First-principles data

- KBiW2O8 [I-4, tetragonal]: LDA electron effective mass 0.96 mₑ
- Sc2RuPt [P4/mmm, tetragonal]: PBEsol DOS within ~0.2 eV of E_F 0.255 states/eV per atom
- Ag2ZnPbS4 [I-4, tetragonal]: ωB97X average volume per atom 24.2 Å^3/atom
- ScGa2AlN4 [Amm2, orthorhombic], uniaxially strained by -0.75% along [100]: MACE-MPA-0 (machine-learned potential) average volume per atom 12.1 Å^3/atom
- CsRb2AgF4 [Imm2]: LDA electron effective mass 0.61 mₑ
- YbHgSn [P63mc, hexagonal], biaxial ε_∥ = +2%, (0001) plane: r2SCAN (remark: doubtful: two programs disagree under PBEsol) DOS within ~0.2 eV of E_F 0.934 states/eV per atom
- Ni2Cu3Al3 [P-62m, hexagonal]: HSE06 DOS within ~0.2 eV of E_F 0.227 states/eV per atom
- FeGe [Pm-3m, cubic]: PBEsol+DMFT largest persistent d-electron local moment in the paramagnet 0.203 μ_B, maximum short-time (τ = 0) d-shell moment 1.676 μ_B, m*/m_band 1.364